Task: estimate the r2SCAN+rVV10 result for cubic RbF(100) deposited on tetragonal Sr<sub>2</sub>TiO<sub>4</sub>(001).
Answer: W<sub>sep</sub> 0.922 J/m^2, smallest cross-interface atomic separation 2.59 Å and interfacial dipole -1.25 eV

Task: estimate the r2SCAN+rVV10 result for cubic Si(110) deposited on orthorhombic AlGaN<sub>2</sub>(100) [wurtzite (11-20)].
Answer: W<sub>sep</sub> 2.62 J/m^2, smallest cross-interface atomic separation 1.79 Å and interfacial dipole 0.700 eV

Task: estimate the r2SCAN+rVV10 result for tetragonal BiOBr(001) deposited on tetragonal AuI(001).
Answer: W<sub>sep</sub> 0.189 J/m^2, smallest cross-interface atomic separation 3.60 Å and interfacial dipole 0.111 eV

Q: What does r2SCAN+rVV10 give for α-Al(111) deposited on trigonal MgCl<sub>2</sub>(0001) (remark: this method failed a lab check: work of separation)?
A: The W<sub>sep</sub> is 0.224 J/m^2.

Task: estimate the r2SCAN+rVV10 result for face-centered cubic Ag(111) deposited on scheelite ZrGeO<sub>4</sub>(001) (remark: this method failed a lab check: work of separation).
Answer: W<sub>sep</sub> 0.612 J/m^2

Q: What does r2SCAN+rVV10 give for body-centered cubic Mo(110) deposited on orthorhombic Sr<sub>2</sub>Ta<sub>2</sub>O<sub>7</sub>(010) (remark: this method failed a lab check: work of separation)?
A: The W<sub>sep</sub> is 1.14 J/m^2.

Task: estimate the r2SCAN+rVV10 result for cubic SnF<sub>3</sub>(100) deposited on cubic FeSi(100).
Answer: W<sub>sep</sub> 0.598 J/m^2, smallest cross-interface atomic separation 1.96 Å and interfacial dipole 1.01 eV

Task: estimate the r2SCAN+rVV10 result for tetragonal CrO<sub>2</sub>(100) deposited on tetragonal Mo<sub>3</sub>B<sub>2</sub>(201), lattice match 3.
Answer: W<sub>sep</sub> 3.68 J/m^2, smallest cross-interface atomic separation 1.44 Å and ΔΦ (CrO<sub>2</sub> relative to Mo<sub>3</sub>B<sub>2</sub>) 1.59 eV

Task: estimate the r2SCAN+rVV10 result for tetragonal BiOBr(001) deposited on orthorhombic Sr<sub>2</sub>Nb<sub>2</sub>O<sub>7</sub>(010).
Answer: W<sub>sep</sub> 0.357 J/m^2, smallest cross-interface atomic separation 3.18 Å and interfacial dipole 0.0419 eV

Q: What does r2SCAN+rVV10 give for In(101) on top of ZrC(001)?
A: The W<sub>sep</sub> is 1.66 J/m^2, the W<sub>ad</sub> (capped at 2γ_metal) is 1.03 J/m^2, the equilibrium wetting angle θ<sub>eq</sub> is 0 deg and the interfacial separation is 2.55 Å.

Q: What does r2SCAN+rVV10 give for cubic KBr(100) deposited on monoclinic ZrO<sub>2</sub>(11-1)?
A: The W<sub>sep</sub> is 0.417 J/m^2, the smallest cross-interface atomic separation is 2.61 Å and the interfacial dipole is -0.755 eV.

Q: What does r2SCAN+rVV10 give for fcc Cu(111) deposited on cubic TbHg(111)?
A: The W<sub>sep</sub> is 2.42 J/m^2, the smallest cross-interface atomic separation is 2.57 Å and the ΔΦ (Cu relative to TbHg) is 1.08 eV.

Task: estimate the r2SCAN+rVV10 result for SiO<sub>2</sub>(100) [P4<sub>1</sub>2<sub>1</sub>2] deposited on hexagonal CdSe(11-20).
Answer: W<sub>sep</sub> 1.04 J/m^2, smallest cross-interface atomic separation 2.15 Å and interfacial dipole 2.46 eV

Task: estimate the r2SCAN+rVV10 result for Fm-3m CaF2(111) on P21/c La2SiO5(010).
Answer: W<sub>sep</sub> 0.673 J/m^2, smallest cross-interface atomic separation 2.19 Å and interfacial dipole -0.0400 eV

Q: What does r2SCAN+rVV10 give for TiSi<sub>2</sub>(111) [Fddd] deposited on rhombohedral InF<sub>3</sub>(01-12) (remark: this method failed a lab check: work of separation)?
A: The W<sub>sep</sub> is 0.535 J/m^2.

Task: estimate the r2SCAN+rVV10 result for tetragonal MoO<sub>2</sub>(101) deposited on tetragonal SnO<sub>2</sub>(101) (remark: this method failed a lab check: work of separation).
Answer: W<sub>sep</sub> 3.41 J/m^2